Simulation summary

crystal	symmetry	theory	min ω_opt(Γ) [cm⁻¹]	maximum phonon frequency ω_max at Γ (with NAC) [cm⁻¹]
thallium(III) selenide	C2/c, no. 15	r²SCAN+rVV10	-36	245